formula, symmetry, case, theory, remark, total magnetic moment per cell [Bohr magnetons], maximum spin magnetic moment on a single atom [Bohr magnetons]
trigonal Mo4S5Se3, P3m1, "Se-site Sb (site 3 of 3), 1 out of 9", LDA, doubtful, 0.026, 0.003
tetragonal GaBSb2, P-4m2, "neutral Sb antisite on the Ga site, 64 atoms/cell", PBE, doubtful, 0.240, 0.014